First-principles data

We ran r2SCAN+rVV10 on the etch step (*Ge)2GeF2 + HF(g) → (*Ge)GeF3 + *GeH (HF breaking the Ge-Ge back bond; once the site has reacted with 1 F2) on fluorine-passivated Ge(100)-2×1 surface with one fluorine atom on each dimer atom (simulation box with 1.28 nm² in-plane area) and found that its Ge-F distance at the transition state (a bond that the reaction forms) is 2.27 Å, its Ge-H distance at the transition state (a bond that the reaction forms) is 2.45 Å, its F-H distance at the transition state (a bond that the reaction breaks) is 0.95 Å, its Ge-Ge distance at the transition state (a bond that the reaction breaks) is 3.93 Å and its lower bound on the transition state's imaginary frequency is 271 cm-1.
When the etch step (*Ge)2(*SiH)GeF + HF(g) → (*Ge)2GeF2 + *SiH2 (HF breaking the Ge-Si dimer bond) on 2×1-reconstructed Si$_{0.5}$Ge$_{0.5}$(100) surface, one H per dimer atom (periodic surface cell, 1.22 nm² in area) is calculated with r2SCAN+rVV10 (remark: one random arrangement of the alloy), the Ge-F distance at the transition state (a bond that the reaction forms) is 2.17 Å, the Si-H distance at the transition state (a bond that the reaction forms) is 2.07 Å, the F-H distance at the transition state (a bond that the reaction breaks) is 1.01 Å, the Ge-Si distance at the transition state (a bond that the reaction breaks) is 3.15 Å and the lower bound on the transition state's imaginary frequency is 216 cm-1.